DFT-HSE06 gives Ti₂Co₃NiSi₄ [C222] a density of states within about 0.4 eV of the Fermi level of 0.386 states/eV per atom. HISS gives the (100) surface of MnBiS2Br [C2/m] (12.5 Å film) (remark: not the ground state) an electron affinity of 3.8 eV. DFT-r2SCAN gives Li_Cu in Ir₇Cu [Fm3̄m] (1 in every 4 substituted) a lattice constant a of 7.642 Å, a mean distance from the doped site to its 12 nearest neighbours of 2.691 Å and a change in volume per atom of -0.246 %. SevenNet-l3i5 (machine-learned potential) gives elpasolite K₂NaCuF₆ (remark: not the ground state) a formation energy of -2.4 eV/atom. PET-OMAD-S (machine-learned potential) gives Sn₄Hf₃ZrS₁₂ [Pm] a volume of 23 Å³/atom. DFT-r2SCAN gives a (101)-oriented surface of V₂Pt₃Zn [P4/mmm] (10.6 Å thick film) (remark: doubtful) a net magnetic moment of 0.2 μB/atom. r2SCAN+rVV10 gives BeHg₂Te₃ [Cmc2₁] a hole mass (harmonic mean over directions) of 0.171 m_e. TM predicts that a (110)-oriented surface of ScCuSnS₃ [Cmc2₁] (7.2 Å thick film) has an electron affinity of 3.7 eV. r2SCAN-L gives Zn_In in AgCuInGaSe₄ [I4̄] (1 in every 4 substituted) (remark: doubtful: it includes the strain energy of another functional's geometry) a substitution energy of 0.3 eV. PBEsol+SOC predicts that a (110)-oriented surface of beta-Ni₂P₂O₇ (5.0 Å thick film) (remark: not the ground state) has an ionization energy of 6.5 eV. OFR2 predicts that Zr₃Nb₃Sn₂Pb [P6̄2m] (remark: doubtful: it includes the strain energy of another functional's geometry) has a formation energy of -0.2 eV/atom. DFT-PBEsol predicts that Sr_La (3-fold site) in La₇Pt₂Te₂ [Imm2] (1 in every 21 substituted) has a substitution energy of 0.2 eV. DFT-PBEsol predicts that a (110)-oriented surface of CoAgAl₂ [Fm3̄m] (8.5 Å thick film) has a surface energy of 1.2 J/m2. HLE17 gives a (001)-oriented surface of Sr₂TcO₄ [I4/mmm] (19.2 Å thick film) (remark: doubtful: the run may have ended in a false, metastable or unconverged electronic or spin state) a work function of 3.2 eV. DFT-PBEsol predicts that Nb₄Mo₅ [I4/mmm] has a density of states within about 0.4 eV of the Fermi level of 0.634 states/eV per atom. DFT-PBEsol predicts that Ta_Nb (site 1 of 3) in Zr₃Nb₃C₂N₄ [P4mm] (1 in every 12 substituted) has a density of states within about 0.4 eV of the Fermi level of 0.348 states/eV per atom. DFT-PBEsol predicts that Fe₂RhAu [I4/mmm] has a net magnetic moment of 1.6 μB/atom. DFT-PBEsol gives In_Nb in palmierite-type Ba₃Nb₂O₈ [R3̄m] (1 in every 4 substituted) a substitution energy of 9.7 eV. DFT (LDA) predicts that a (001)-oriented surface of Pb₇Se₆Te [C2/m] (9.6 Å thick film) has an ionization energy of 4.8 eV. DFT-HSE06 predicts that a (112̄0)-oriented surface of RbHgBiBr₆ [P312] (11.0 Å thick film) (remark: doubtful: the cells may differ in a second way, such as a distortion that only some of them made, so their differences needn't come from the stated change) has a surface energy of 0.1 J/m2. DFT-PBEsol gives YCdGa [Cmcm] a density of states within about 0.4 eV of the Fermi level of 0.562 states/eV per atom. DFT-HSE06 predicts that a (110)-oriented surface of Ga₂AsBi [I4̄2d] (10.6 Å thick film) has an ionization energy of 4.7 eV. DFT-r2SCAN predicts that Ba₃SrCu₂Si₄O₁₄ [Cm] has a volume of 15 Å³/atom. mBEEF predicts that a (112̄0)-oriented surface of LaFe₂Si [R3m] (7.8 Å thick film) (remark: doubtful: it includes the strain energy of another functional's geometry) has a surface energy of 1.4 J/m2. r2SCAN+D3(BJ)-ATM predicts that Vac_Ti (q = 0) (site 2 of 2) in Hf₃Zr₃Ti₂N₈ [Cm] (48-atom supercell) has a density of states within about 0.4 eV of the Fermi level of 0.311 states/eV per atom. OFR2 gives Y3AlN [Pm-3m] a density of states within about 0.4 eV of the Fermi level of 0.394 states/eV per atom. DFT-HSE06 predicts that TaNbCr2Mo8 [C2/m] has a calculated band gap of 0.0 eV. SOGGA gives the (001) surface of Ca3RhCu [Pmmn] (12.9 Å film) (remark: doubtful: it includes the strain energy of another functional's geometry) a surface energy of 0.7 J/m2. DFT-HSE06 gives N_O in CaLa₂O₄ [Fd3̄m] (1 in every 32 substituted) (remark: doubtful: differences from other cells or methods may come from unequal k-meshes, smearings or other settings) a largest spin moment on one atom of 0.551 μB. DFT-HSE06 gives Vac_Si (q = 0) in Ti₆Ge₂Si [P31m] (54-atom supercell) a density of states within about 0.4 eV of the Fermi level of 0.462 states/eV per atom. r2SCAN+rVV10 gives a two-dimensional structure of In₃GaTeSe₃ [Pm] (2L) (remark: doubtful) an ionization energy of 5.4 eV. rMS-RPBEl gives NbSe₂ [P6₃/mmc] a density of states within about 0.4 eV of the Fermi level of 0.606 states/eV per atom.